Computed values

## Al2Si2O7 (C2/c)
Boltzmann equation in r2SCAN results
r2SCAN BTE coherent share of κ_lat at 300 K: 2.49 %
ratio of maximum to minimum directional lattice thermal conductivity at 300 K from the Boltzmann transport equation with the r2SCAN functional: 1.20
r2SCAN BTE phonon thermal conductivity κ_ph in the direction of poorest heat conduction at 300 K: 20.09 W/m-K
mean phonon Γ/ω at 300 K (r2SCAN BTE): 0.74 %
orientation-averaged phonon thermal conductivity at 300 K from r²SCAN Boltzmann transport calculations: 21.81 W/m-K

## In2HgGeAs4 (I-42m)
Boltzmann equation in r2SCAN+rVV10 results
r2SCAN BTE coherent share of κ_lat at 300 K: 2.03 %
mean phonon Γ/ω at 300 K (r2SCAN BTE): 1.44 %

## Ga3CuAs2Te2 (P-4m2)
Boltzmann equation in r2SCAN+rVV10 results
r2SCAN BTE coherent share of κ_lat at 300 K: 0.48 %
ratio of maximum to minimum directional lattice thermal conductivity at 300 K from the Boltzmann transport equation with the r2SCAN functional: 1.58
r2SCAN BTE phonon thermal conductivity κ_ph in the direction of poorest heat conduction at 300 K: 9.88 W/m-K
mean phonon Γ/ω at 300 K (r2SCAN BTE): 0.69 %
average lattice thermal conductivity at 300 K (r2SCAN+rVV10): 13.74 W/m-K

## GaScO3 (P63cm)
Boltzmann equation in r2SCAN results
r2SCAN BTE coherent share of κ_lat at 300 K: 6.24 %
ratio of maximum to minimum directional lattice thermal conductivity at 300 K from the Boltzmann transport equation with the r2SCAN functional: 1.04
r2SCAN BTE phonon thermal conductivity κ_ph in the direction of poorest heat conduction at 300 K: 12.85 W/m-K
mean phonon Γ/ω at 300 K (r2SCAN BTE): 1.74 %
orientation-averaged phonon thermal conductivity at 300 K from r²SCAN Boltzmann transport calculations: 13.03 W/m-K